Calculated properties

At the r²SCAN level, Pt5Pd2Zn in C2/m, #12 shows a density of electronic states g(E) within roughly 0.4 eV on either side of the Fermi level of 0.943 states/eV per atom.
At the GGA-PBEsol level, the neutral zinc vacancy (6-fold site) in SrZn2In in R3m, #160 (32-atom supercell) shows a density of electronic states g(E) within roughly 0.4 eV on either side of the Fermi level of 0.519 states/eV per atom.
According to r²SCAN, Ba2FeNbO6 (barium iron niobate) in P4/mmm, #123 (remark: not the ground state) has a density of electronic states g(E) within roughly 0.4 eV on either side of the Fermi level of 0.138 states/eV per atom, a spin polarization near the Fermi level of -52.09 % and a highest spin magnetic moment among all atomic sites of 3.928 Bohr magnetons.
According to HSE, a neutral manganese self-interstitial in Mn4CrO8 in C2/m, #12 (26-atom supercell) (remark: not the ground state) has a density of electronic states g(E) within roughly 0.4 eV on either side of the Fermi level of 0.095 states/eV per atom, a spin polarization near the Fermi level of 100 %, a total magnetization of the cell of 43 Bohr magnetons and a highest spin magnetic moment among all atomic sites of 4.299 Bohr magnetons.
According to r²SCAN, substitutional chromium on the zirconium site in Zr3O in P6322, #182 (sublattice concentration 1/18) has a density of electronic states g(E) within roughly 0.4 eV on either side of the Fermi level of 0.633 states/eV per atom, a spin polarization near the Fermi level of 5.05 %, a total magnetization of the cell of 2.793 Bohr magnetons and a highest spin magnetic moment among all atomic sites of 3.432 Bohr magnetons.
At the r²SCAN+SOC level, the neutral niobium vacancy (site 1 of 2) in TaNb5Ir2 in P-4m2, #115 (32-atom supercell) shows a density of electronic states g(E) within roughly 0.4 eV on either side of the Fermi level of 0.669 states/eV per atom.
At the r²SCAN level, ZrIn2Ga in P4/mmm, #123 shows a density of electronic states g(E) within roughly 0.4 eV on either side of the Fermi level of 0.406 states/eV per atom.
At the r²SCAN+rVV10 level, Cr2Rh in Fd-3m, #227 shows a density of electronic states g(E) within roughly 0.4 eV on either side of the Fermi level of 0.787 states/eV per atom.
According to r²SCAN+SOC, the neutral silicon vacancy (site 1 of 2) in SrSi2 (strontium disilicide) in R-3m, #166 (24-atom supercell) has a density of electronic states g(E) within roughly 0.4 eV on either side of the Fermi level of 0.235 states/eV per atom.
According to GGA-PBEsol, V5Ni in Cmmm, #65 has a density of electronic states g(E) within roughly 0.4 eV on either side of the Fermi level of 1.207 states/eV per atom.
According to r²SCAN, ZrSe in P63/mmc has a density of electronic states g(E) within roughly 0.4 eV on either side of the Fermi level of 0.373 states/eV per atom, a Hill shear modulus of 71.79 GPa, an isotropic Young's modulus in the Voigt–Reuss–Hill (VRH) scheme of 180.5 GPa, an elastic stiffness coefficient c11 of 171.0 GPa, an elastic stiffness coefficient c12 of 93.81 GPa and an elastic stiffness coefficient c13 of 87.83 GPa.
According to HISS+SOC, Ba6RuPtPd8Au8 in P2, #3 has a density of electronic states g(E) within roughly 0.4 eV on either side of the Fermi level of 0.261 states/eV per atom.
At the HISS level, the neutral titanium vacancy (6-fold site) in Ti3PtC2 in P63/mmc, #194 (48-atom supercell) shows a density of electronic states g(E) within roughly 0.4 eV on either side of the Fermi level of 0.386 states/eV per atom.
At the HISS level, Zr6RuIn in R-3, #148 shows a density of electronic states g(E) within roughly 0.4 eV on either side of the Fermi level of 0.715 states/eV per atom.
At the HSE level, substitutional ruthenium on the vanadium site (7-fold site) in V5S4 in I4/m, #87 (with 20% ruthenium) shows a density of electronic states g(E) within roughly 0.4 eV on either side of the Fermi level of 0.374 states/eV per atom.
According to GGA-PBEsol, Sn substituting for Te in PtTe2 in P-3m1 (1 in 18) has a density of electronic states g(E) within roughly 0.4 eV on either side of the Fermi level of 0.352 states/eV per atom.